Calculated properties

Compound	Symmetry	System	Functional	Remark	Electron affinity χ [eV]	observed
Bi2Te3	-	S-for-Te substitution (6-fold site) in a sheet, 1 in 21	WC	-	4.66	-
orthorhombic TiO2 (010)	Pnma	5.6 Å film	PBEsol	-	4.37	TiO2 (phase not stated): electron affinity 4.2 eV (approximate, solar cell photoanode)
zinc-blende SiGe	F-43m	(110) surface, 5.9 Å film, hydrogen-capped	vdW-DF-cx	-	3.10	-
GeSb2Te4	R3m	sheet, 1 layer	vdW-DF2	doubtful	4.84	-